Calculated properties

With PET-OMat-S (machine-learned potential), we obtain for Nb3AsP2 in Imm2 a volume per atom of 16.7 Å3/atom.
Calculations on CsKAgInCl6 in F-43m with PET-OMAD-S (machine-learned potential) yield a volume per atom of 27.5 Å3/atom.